Computed values

Crystal  Case  Theory  Remark  ¹⁷O quadrupolar coupling constant C_Q [MHz]
amorphous InGaZnO4  O atom (bonded to 1 In and 3 Zn; 2.70 Å from the defect) at interstitial H (charge -1; as H on metal; nearest metals Zn at 1.7 Å, In at 1.9 Å, Zn at 2.6 Å, Zn at 3.4 Å and Ga at 3.4 Å)  HSE06 on r2SCAN geometries  such values missed their lab check; a learned potential made the glass; usually not the lowest form at this charge  1.61